- hexagonal V5WN6 (space group #189): r2SCAN (remark: doubtful: the cell and its end members may not have kept one structure) energy of mixing ΔE_mix (reference states: WN and VN, both in space group P-6m2) -68.09 meV/atom